DFT results

| Formula | System | Functional | Remark | Result |
|---|---|---|---|---|
| O_i in a melt-quenched a-InGaZnO₄ model, dT/dt = -3 K/ps during the quench | at a site where it rests at charge 0 as a peroxide ion, with O bonded to Ga at 1.89 Å, Zn at 2.01 Å, Ga at 2.27 Å, and O bonded to Ga at 1.96 Å, Zn at 2.26 Å | r2SCAN meta-GGA | a learned potential made the glass; not checked against measurements, and a related check on crystals missed; a single hole may be bound too weakly; one site in one model | effective Hubbard correlation energy U of the defect 0.30 eV |
| C on Si's site near the interface of nitrided SiO2 on 4H-SiC(11-20) | 0.9 Å into the 4H-SiC from interface 2, at a site bonded to 1 C + 2 N + 1 O | HISS | one site in one model; the same calculation in HSE06 missed its lab check | spacing of the (q/q−1) and (q+1/q) charge transition levels, U_eff = ε(q/q−1) − ε(q+1/q), at q = 0 3.58 eV; spacing of the (q/q−1) and (q+1/q) charge transition levels, U_eff = ε(q/q−1) − ε(q+1/q), at q = -1 0.46 eV |
| V_O near the Al₂O₃/GaN(0001) interface | a-Al₂O₃/GaN(0001̄) N-face, interface 2, 1.7 Å into the a-Al₂O₃, site bonded to 3 Al | TASK | one site in one model; the defect moves or rebonds away from this site; a lower structure may be missing; the same calculation in HSE06 missed its lab check | spacing of the (q/q−1) and (q+1/q) charge transition levels, U_eff = ε(q/q−1) − ε(q+1/q), at q = +1 -1.53 eV |
| an O vacancy near the interface of Si2N2O on Si(001) | 2.3 Å into the amorphous Si2N2O from interface 2, at a site bonded to 2 Si | TASK | one site in one model; includes a wider rearrangement of the stack; the same calculation in HSE06 missed its lab check | spacing of the (q/q−1) and (q+1/q) charge transition levels, U_eff = ε(q/q−1) − ε(q+1/q), at q = +1 -1.28 eV |
| self-trapped holes (a peroxide at charge +2) in amorphous Ga2O3 | on atoms within a few Å of an O site at the top of the valence band, originally bonded to Ga at 1.78 Å, Ga at 1.92 Å, Ga at 1.94 Å | DD-PBE0 | a learned potential made the glass; not checked against measurements, and a related check on crystals missed; a single hole may be bound too weakly; one site in one model; a lower form of another sort isn't counted | effective Hubbard correlation energy U of the defect -1.49 eV |
| interstitial H near the interface of Al2O3 on 4H-SiC(0001) | 4.9 Å into the amorphous Al2O3 from interface 1, the Si face, (0001), of 4H-SiC against Al2O3, bonded to 1 O at charge +1, bonded to 2 Al at charge -1 | r2SCAN meta-GGA | one site in one model; its depth differs with its charge; the same calculation in HSE06 missed its lab check | spacing of the (q/q−1) and (q+1/q) charge transition levels, U_eff = ε(q/q−1) − ε(q+1/q), at q = 0 -2.96 eV |
| an O vacancy near the interface of amorphous Al2O3 on amorphous SiO2 | 2.1 Å into the amorphous Al2O3 from interface 1, at a site bonded to 3 Al | r2SCAN meta-GGA | one site in one model; an unsure charge correction; a lower structure may be missing; the same calculation in HSE06 missed its lab check | spacing of the (q/q−1) and (q+1/q) charge transition levels, U_eff = ε(q/q−1) − ε(q+1/q), at q = +1 -0.91 eV |
| interstitial oxygen in amorphous indium gallium zinc oxide (In:Ga:Zn = 2:3:1) | site with a peroxide configuration at q = 0, O–Ga = 1.97 Å and O–In = 2.33, 2.58 Å on one O, O–In = 2.29, 2.43 Å on the other | HSE06 (relaxed in HSE06) | a learned potential made the glass; not checked against measurements, and a related check on crystals missed; one site in one model | effective Hubbard correlation energy U of the defect -0.60 eV |